Simulation summary

formula  symmetry  case  functional  theoretical E$_{g}$ (direct) [eV]
C$_{10}$H$_{6}$Cl$_{2}$N$_{2}$S$_{2}$  P-1, No. 2  under an applied pressure of 2 GPa  DD-r²SCANH  4.127
V$_{2}$MoO$_{8}$  Cmm2, No. 35  biaxially strained by +2% in the (010) plane  HSE06  2.583
ZnGa2S4  P-3m1  at 8 GPa  r²SCAN+D3(BJ)  1.399
FeGaAl  I4mm  -  r²SCAN+rVV10  0.646